DFT results

brookite titania in No. 61 | HSE06 | lowest optical phonon frequency at Γ (imaginary shown as negative) 123.8 cm-1
AuBiS₂ in No. 166, (0001)-plane biaxial strain: +0.75% | r2SCAN | lowest optical phonon frequency at Γ (imaginary shown as negative) 39.33 cm-1 | average electronic part of the relative permittivity 8.664 | n∞ (orientational average) 2.943